Computed values

| formula | symmetry | case | functional | remark | result |
|---|---|---|---|---|---|
| a-Ta2O5 with an OH site density of 4.7 sites/nm² | - | reaction [C5H7O2]* + MoCl5 → Cl* + [C5H7O2]MoCl4* at a full inhibitor layer of acetylacetone (enol) (bound by Hacac + OH* → C5H7O2* + H2O; 3.1 per nm²), 1.27 nm² cell, gas at 10 Pa | transition-state theory on rev-vdW-DF2//r2SCAN+rVV10 | not checked against measurements; a higher saddle may lie on the way; an unconfirmed saddle; in the adsorbed product the ligand only bridges to the surface; one patch of a glass that a learned potential made; the product can fall back, so it assumes a further step that takes 1 s; the slab has a lower form; with estimated vibrations | log10 of the net rate per site in s⁻¹, ignoring competing reactions (250 °C) -9.7; log10 of the net rate per site in s⁻¹, ignoring competing reactions (400 °C) -10.4; log10 of the net rate per site in s⁻¹, ignoring competing reactions (550 °C) -10.9 |
| wurtzite Al0.75Sc0.25N with 2.08% Zn and 2.08% Si on the cation sublattice | - | stress-free, one quasi-random Al34Sc12SiZnN48 cell | r²SCAN | the same calculation in r2SCAN+rVV10 missed its lab check | optical permittivity perpendicular to c 4.81; optical permittivity along c 5.02 |
| Nb2C (niobium subcarbide) | #164 | r2SCAN structure | HSE06 | the lattice has imaginary phonons at 295 K in one or more functionals | mean Fermi velocity 6.18 ×10⁵ m/s |
| hydroxylated monoclinic ZrO2(-111) surface (4.5 bridging OH/nm²) | - | O atom (bonded to H and C, and to Zr of the surface; donating an H bond to O) of intact adsorbed acetylacetone (enol), coverage 0.75 per nm² | r2SCAN ΔSCF on r2SCAN+rVV10 geometries | its lab check passed, but had no case like this; at best metastable, as a reacted form is lower; a bond of the surface opens | core-level O 1s binding energy (from the vacuum level of the adsorbate-free surface, calibrated to one measured line) 537.69 eV; core-level O 1s binding-energy shift (relative to the substrate's own line) 3.03 eV; initial-state part of the O 1s shift (relative to the substrate's own line) 1.76 eV; final-state (screening) part of the O 1s shift (relative to the substrate's own line) 1.27 eV |
| Ti(HI)(NH)I3 adsorbed on N/Ti-terminated TiN(100) | - | - | rev-vdW-DF2 | - | net Bader charge on the adsorbate -0.92 e; work function change on adsorption (one adsorbate per 1.07 nm²) 0.90 eV; highest harmonic wavenumber of the adsorbate 3404 cm-1 |
| one Li atom on free-standing monolayer h-BN with a four-atom hole (one N and its three neighbours) | - | - | r2SCAN+rVV10 | not checked against measurements; the atom falls into the opening, which then holds it; leaving the opening costs more | barrier to pass through the sheet from where it lands 0.00 eV |
| NF3/Si0.5Ge0.5(100)-p(2×2), bare surface, buckled dimers | - | coverage 0.82 per nm², intact | HSE06-D3//r2SCAN+rVV10 | the same calculation in r2SCAN+rVV10 missed its lab check; one random arrangement of the alloy; at best metastable, as a reacted form is lower in r2SCAN+rVV10 | adsorption energy (negative if bound) -0.17 eV |
| gas-phase dissociative ionization e⁻ + SnEtCl2 → SnCl2 + C2H5⁺ + 2 e⁻ | - | - | CCSD(T)//ωB97X-D3(BJ) | not checked against measurements | thermochemical threshold energy at 0 K 8.94 eV |
| amorphous InGaZnO4 (cooled at 3 K/ps) | - | O atom (bonded to 2 In, 1 Ga and 1 Zn at 1.91 to 2.20 Å), defect-free, quenched sample 4 | HSE06 on r2SCAN geometries | such values missed their lab check; a learned potential made the glass | quadrupole coupling C_Q of ¹⁷O 1.23 MHz |
| monoclinic HfO2 | P21/c | Fe on Hf's site, charge +1, spin 5/2, about C1 symmetry, nucleus: Hf with 7 O at 2.04 to 2.25 Å, 3.13 Å from the atom with the most spin | PBEsol on HSE06 geometries | not a gapped ground state in this method | net spin on the atom (in its Voronoi cell) 0.002 electrons |
| zinc-blende gallium(III) arsenide | #216 | O_{As}-V_{Ga} associate, charge 0, spin 1, about Cs symmetry, nucleus: As with 4 Ga at 2.45 to 2.49 Å, 6.77 Å from the atom with the most spin, mean of 2 alike | r2SCAN on HSE06 geometries | the isotropic part lacks core polarization; in a test radical the isotropic part was over 25% off the all-electron value | isotropic ⁷⁵As hyperfine coupling a 13.9 MHz; axial ⁷⁵As hyperfine coupling b (A∥ = a + 2b) 5.58 MHz |
| a-SiO2 with an OH site density of 4.1 sites/nm² | - | reaction OH* + pyrrole → NC4H4* + H2O, 1.45 nm² cell, gas at 10 Pa | transition-state theory on r2SCAN+rVV10 | this method missed its lab check on sticking probabilities; an approximate top, which may be no true saddle; one patch of a glass that a learned potential made; the slab has a lower form | log10 of the reverse rate constant in s⁻¹ (250 °C) 8.7; log10 of the reaction probability per collision (250 °C) -12.3 |
| 4H-silicon carbide | - | B_{C}-V_{C} associate, 4H polytype, charge 0, spin 1/2, on the quasi-cubic site of C and the quasi-cubic site of C, about C1 symmetry, nucleus: Si with 3 C at 1.87 to 1.92 Å, 3.21 Å from the atom with the most spin | HSE06 | the isotropic part lacks core polarization | isotropic ²⁹Si hyperfine coupling a -177 MHz; axial ²⁹Si hyperfine coupling b (A∥ = a + 2b) -20.1 MHz |
| adsorbate-free Ru (0001) facet | - | Cl atom (bonded to 3 Ru of the surface; one of 3 alike) of reacted MoOCl4 (split into ClMoO (on Ru) and 3 × Cl (on Ru)), coverage 0.99 per nm² | PBEsol ΔSCF on r2SCAN+rVV10 geometries | its lab check passed, but had no case like this; other products may be lower | core-level Cl 2p3/2 binding energy (from the Fermi level, calibrated to one measured line) 198.98 eV |
| N dopant at the O site of amorphous Ga-Zn-O with cation ratio Ga:Zn = 5:1 | - | at an O site originally bonded to Ga at 1.83 Å, Ga at 1.86 Å, Ga at 1.93 Å | r²SCAN | a learned potential made the glass; not checked against measurements, and a related check on crystals missed; one site in one model; includes a lasting rearrangement of the glass | reaction energy of filling the O vacancy (negative if favourable) (from ½N2, charge 0 when empty and -1 when filled, Fermi level at the conduction band minimum) -0.94 eV; reaction energy of filling the O vacancy (negative if favourable) (from ½N2, charge +2 when empty and -1 when filled, Fermi level at the conduction band minimum) -2.67 eV |
| gaseous SiHFClBr | - | name: bromochlorofluorosilane | binary-encounter-Bethe (BEB) theory on Hartree-Fock orbitals with an ωB97M-V threshold | not checked against measurements | total electron-impact ionization cross section at 100 eV 9.87 Å²; total electron-impact ionization cross section at 200 eV 7.82 Å²; total electron-impact ionization cross section at 500 eV 4.58 Å²; total electron-impact ionization cross section at 1000 eV 2.78 Å² |
| gaseous SeOF3 | - | name: trifluorooxoselenium | B2GP-PLYP-D3(BJ)//ωB97X-D3(BJ) | not checked against measurements | vertical ionization energy 12.08 eV; adiabatic ionization energy 10.23 eV; vertical electron affinity 4.07 eV; anion vertical detachment energy 6.04 eV |
| isolated neutral Mn–Hf atom pair | - | lowest electronic state found, relative to the separate atoms | scalar-relativistic MP2 | not checked against measurements | interaction energy (0.35 Å apart) 6591.4 eV; interaction energy (0.4 Å apart) 4461.7 eV; interaction energy (0.8 Å apart) 358.3 eV; interaction energy (0.9 Å apart) 201.4 eV |
| gas-phase reaction Al(C2H5)2Cl → Al(C2H5)Cl + C2H5 | - | - | a collision-limit estimate on r2SCAN-D4//PBE0-D3(BJ) with Lindemann falloff | not checked against measurements | log10 of an upper bound on the rate constant in s⁻¹ (300 °C, in 100 Pa of N2) -6.3 |
| interstitial C near the interface of SiO2 on the polar faces of 4H-SiC | - | 6.1 Å into the 4H-SiC from interface 2, the C face, (000-1), of 4H-SiC against SiO2, bonded to 1 C + 2 Si at charge +2, bonded to 4 Si at charge -2 | HISS | one site in one model; a lower state of another sort isn't counted; the defect moves or rebonds away from this site; the same calculation in HSE06 missed its lab check | effective correlation energy U (charge 0) 1.37 eV; effective correlation energy U (charge -1) 0.09 eV |
| vapor-phase conversion of SiF4 and Al(CH3)2Cl into SiClF3 and Al(CH3)2F by exchange of ligands | - | - | ωB97M-V//ωB97X-D3(BJ) | - | Eckart tunneling factor at the highest transition state (100 °C) 1; Eckart tunneling factor at the highest transition state (200 °C) 1; Eckart tunneling factor at the highest transition state (300 °C) 1; Eckart tunneling factor at the highest transition state (400 °C) 1 |
| polar orthorhombic (space group No. 29) HfO2 with Sn on 6.25% of cation sites and uncompensated V_O on 3.12% of the O sublattice | - | stress-free, one quasi-random Hf30Sn2O62 cell | r²SCAN | not checked against measurements | lattice constant a 5.268 Å; lattice constant b 5.017 Å; lattice constant c 5.079 Å |
| saddle point for C migration into the Al-terminated (100) surface of RuAl | - | 1.4 C atoms/nm², between its most stable site on the surface and that up to 2.15 Å deep | rev-vdW-DF2 | - | vibrational frequency of C in the fixed host (lower of two modes across the path) 396 cm⁻¹; vibrational frequency of C in the fixed host (higher of two modes across the path) 752 cm⁻¹ |
| gas-phase dissociative ionization e⁻ + EtSH → CH2CH2SH⁺ (rearranged) + H + 2 e⁻ | - | parent molecule: ethanethiol | CCSD(T)//ωB97X-D3(BJ) | not checked against measurements | thermochemical threshold energy at 0 K 10.98 eV |
| CF2 adsorbed on hydroxylated rutile SnO2(110), with 4.7 terminal OH and 4.7 bridging OH per nm² | - | coverage 0.78 per nm², intact | HSE06-D3//r2SCAN+rVV10 | not checked against measurements; depends on the slab's thickness; at best metastable, as a reacted form is lower in r2SCAN+rVV10; a bond of the surface opens | adsorption energy (negative if bound) -1.64 eV |
| Al(CH3)Cl(ads) → Al(CH3)(ads) + Cl(ads) on Al-terminated Al3Ta(110) | - | - | rev-vdW-DF2 | this method missed its lab check; the top lies below the separated reactants or products | activation barrier from the adsorbed reactant 0.35 eV |
| AlN in the zinc blende structure with compensating vacancy concentrations of 2.08% on the cation sublattice and 2.08% on the nitrogen sublattice | - | stress-free, Al47N47 cell | LDA | - | lattice constant a 4.353 Å |
| rutile-phase TiO2 containing 2 Al in place of Ti and 1 vacant O site per 8 formula units | - | lowest arrangement found, (001) film at -1% biaxial strain, space group Cm | LDA | not checked against measurements | strain energy relative to the stress-free cell 6.1 meV per formula unit; mean in-plane stress (positive if tensile) -3.4 GPa |
| electron-impact ion-pair formation from gas-phase PdF3 giving PdF2⁺ and F⁻ | - | - | r2SCAN-D4//ωB97X-D3(BJ) | not checked against measurements; a ground state's spin is unsure | thermochemical threshold energy at 0 K 10.15 eV |
| amorphous WO3 with 4.1 OH per nm² (a model of tungsten's native oxide) | - | bis(ethylcyclopentadienyl)ruthenium adsorbed on a full inhibitor layer of butylphosphonic acid (bound by BuPO3H2 + OH* → PC4H10O3* + H2O; 1.4 per nm²), less one molecule per cell,, 1.46 nm² cell, gas at 10 Pa | transition-state theory on optB88-vdW//r2SCAN+rVV10 | not checked against measurements; one patch of a glass that a learned potential made; with estimated vibrations | log10 of the equilibrium fractional coverage by the intact molecule, ignoring reactions (250 °C) -0.1 |
| (Zn, Zr) co-doped layered hexagonal GaN with 8.33% Zn and 8.33% Zr on the cation sites, layers held flat | - | stress-free, one quasi-random Ga40Zn4Zr4N48 cell | HSE06 on r2SCAN+rVV10 geometries | not checked against measurements | highest filled level relative to the wurtzite phase's (aligned at the anions) 0.37 eV; lowest empty level relative to the wurtzite phase's (aligned at the anions) -0.04 eV |
| gaseous InCl(OtBu) | - | name: (tert-butoxo)chloroindium | binary-encounter-Bethe (BEB) theory on Hartree-Fock orbitals with an ωB97M-V threshold | not checked against measurements | total electron-impact ionization cross section at 70 eV 18.5 Å²; total electron-impact ionization cross section at 100 eV 18.2 Å²; total electron-impact ionization cross section at 200 eV 14.8 Å²; total electron-impact ionization cross section at 500 eV 8.89 Å²; total electron-impact ionization cross section at 1000 eV 5.46 Å² |